harmonic transition-state theory on r2SCAN+rVV10//rev-vdW-DF2 predicts that the reaction Ta(NH3)Cp(CO)3* → TaCp(CO)3* + NH3* on N-terminated ε-TaN(10-11) (remark: the same calculation in rev-vdW-DF2 missed its lab check on barriers) has a log10(k_1/s⁻¹), forward step, T = 200 °C of 10.6, a log10(k_1/s⁻¹), forward step, T = 300 °C of 11.4, a log10(k_1/s⁻¹), forward step, T = 400 °C of 12.0 and a log10 of the reverse rate coefficient in s⁻¹ per surface site at 300 °C, for unit coverages of the reacting species of -4.1.
r²SCAN predicts that an O atom (bonded to 2 In, 1 Ga and 1 Zn; 3.23 Å from the defect) at an O vacancy with one H 2.9 Å away (charge -1; as H on metal; the missing O was bonded to 2 In, 1 Ga and 1 Zn; the metals nearest to the vacant site are Ga at 1.4 Å, In at 2.0 Å, In at 2.2 Å, Zn at 2.4 Å and Ga at 3.2 Å) in amorphous mixed oxide of indium, gallium and zinc in the atomic proportions 3:1:1 (remark: not checked against measurements; a learned potential made the glass; the structure isn't a minimum in HSE06; it may ionize in a larger cell; metals trap two of the electrons, and in HSE06 such forms are almost never as stable as charge +1; without the cell's charged background, about 0.2 eV higher per unit of positive charge; with the core hole its sign may differ) has an initial-state O 1s core-level binding energy shift relative to the O average in the defect-free film of -0.01 eV and an O 1s binding energy shift without final-state effects, relative to the same atom in the absence of the defect of 0.07 eV.
RPBE on r2SCAN geometries predicts that Ir migration by the vacancy mechanism in NbSi2 in P6222 (on Nb's site, paired with a vacancy of Nb) (remark: not checked against measurements; an upper bound; activation energies built on it missed their lab check) has an energy barrier for migration parallel to [010] of 4.77 eV, an upper bound on the barrier to 3D long-range migration, E_m of 4.90 eV and a peak energy of the highest impurity–vacancy exchange step, measured from the most strongly bound impurity–vacancy pair of 4.07 eV.
rev-vdW-DF2 gives the reaction H2O2* → 2 OH* on Ir(111) precovered with 2.5 Me-amd per nm² (1.61 nm² cell, Me-amd: N,N'-dimethylacetamidinate) a d_TS(O–O) of the breaking bond of 1.60 Å, an abs(ν_imag) at the TS, rigid slab of 368 cm⁻¹, a transition-state net Bader charge of the adsorbate of -0.20 e and a zero-point energy correction to the forward activation energy of -0.04 eV.
transition-state theory with Eckart tunneling on r2SCAN-D4//ωB97X-D3(BJ) predicts that the protolysis of Ta(C5H5)(CO)4 with PH₃ in the gas phase, yielding Ta(PH₂)(CO)₄ + CpH (remark: the same calculation in ωB97M-V missed its lab check on rates) has a base-10 logarithm of the limiting high-pressure rate constant k_∞ in cm³ molecule⁻¹ s⁻¹ at 100 °C of -39.2, a base-10 logarithm of the limiting high-pressure rate constant k_∞ in cm³ molecule⁻¹ s⁻¹ at 200 °C of -33.2, a base-10 logarithm of the limiting high-pressure rate constant k_∞ in cm³ molecule⁻¹ s⁻¹ at 300 °C of -29.6 and a base-10 logarithm of the limiting high-pressure rate constant k_∞ in cm³ molecule⁻¹ s⁻¹ at 400 °C of -27.2.
LAK + defect scattering theory predicts that off-center N on the Cu site in CuAl in C2/m (Cu 4i site having Al as its 1NN at 2.38 Å, cell setting with β = 125°) (remark: not checked against measurements; another form may be the real one; another form has nearly the same energy) has an average residual resistivity per at.% over crystal directions, dilute limit of 20.0 μΩ cm per at.%.
HSE06 predicts that a substitutional potassium impurity at the gallium site (K_Ga) in alpha-GaN (charge -1, spin 1/2, about Cs symmetry, nucleus: Ga with 4 N at 1.93 to 1.95 Å, 4.59 Å from the atom with the most spin, mean of 2 alike) (remark: rough, as it's sensitive to the k-mesh; the isotropic part lacks core polarization) has a ⁶⁹Ga principal hyperfine coupling constant (smallest in magnitude) of 1.02 MHz, a ⁶⁹Ga principal hyperfine coupling constant (second largest in magnitude) of 1.13 MHz and a principal value of A(⁶⁹Ga) with the greatest magnitude of 9.38 MHz.
RPBE//r2SCAN+rVV10 predicts that the etch step (*O)3Si(OH) + HF(g) + NH3(g) → (*O)2SiF(OH) + *OH + NH3(g) (HF breaking the Si-O back bond, with NH3 as the proton's relay) on amorphous SiO2 with 2.1 OSiMe3 and 2.1 OH per nm² (at the Si that starts bonded to O at 1.60, O at 1.61, O at 1.62 and O at 1.65 Å, whose 1.61 Å bond breaks, 1.45 nm² cell) (remark: r2SCAN+rVV10 missed its lab check on barriers; a lower path may exist; a proton is already shared or passed in the adsorbed state; one patch of a glass that a learned potential made; one site of one small amorphous model) has a barrier height ΔE‡ above the adsorbed pre-reaction complex of 1.43 eV.
HISS gives an O vacancy near the interface of orthorhombic HfO2(100) on amorphous SiO2 (5.0 Å into the amorphous SiO2 from interface 1, total charge 0, reaction: Si-Si + H2O → Si-OH + H-Si) (remark: one path at one site in one model; may include a change elsewhere in the stack; the start differs between HSE06 and r2SCAN; not checked against measurements) a ΔE_IS vs. neutral site + H₂O(g) of -0.26 eV.
TASK gives interstitial H near the interface of orthorhombic Hf0.5Zr0.5O2(100) on amorphous Al2O3 (1.4 Å into the amorphous Al2O3 from interface 1, bonded to 1 O at charge +1, bonded to 1 Hf + 1 Zr at charge -1) (remark: one site in one model; the H stays a proton, with its electrons on the stack's own atoms; its depth differs with its charge; the same calculation in HSE06 missed its lab check) a Hubbard U of the defect level, U_eff, with q = 0 as the middle charge state of -2.52 eV.
PBEsol predicts that a single Sn adatom on Rh(110) has a shortest adatom–Rh bond length at the global-minimum site of 2.68 Å, a height above the topmost atom of the clean surface at the most stable adsorption site of 1.44 Å, a Bader charge in the most favourable adsorption site of 0.47 e and an adatom local spin magnetic moment, magnitude, by Hirshfeld analysis at the energetically most favorable site of 0.00 Bohr magnetons.
r2SCAN on HSE06 geometries gives the carbon-beryllium pair (C_N–Be_B) in h-BN (at the measured lattice, charge 0, spin 1, about C2v symmetry, nucleus: N with 2 B at 1.41 to 1.42 Å and 1 Be at 1.51 Å, 2.75 Å from the atom with the most spin, mean of 2 alike) (remark: the ground state is unsure; in a test radical the isotropic part was over 25% off the all-electron value) an isotropic part of the nitrogen-14 hyperfine tensor of 4.24 MHz and a ¹⁴N anisotropic hyperfine constant b (A∥ = a + 2b) of 1.37 MHz.